MoVS4, v_{S}^{×} center (next to 2 Mo and 1 V) in a sheet, supercell size: 36 atoms; r²SCAN+SOC; work function: 5.89 eV
Ag2CuIn4(110) surface (C2/m), slab thickness = 4.1 Å; HSE12s; work function: 4.03 eV
RbCO2 (Pbam), (010) surface, 5.6 Å film; DFT (LDA); work function: 3.86 eV
ScNi2B2C(100) surface (I4/mmm), slab thickness = 6.7 Å; DFT-PBEsol; work function: 4.49 eV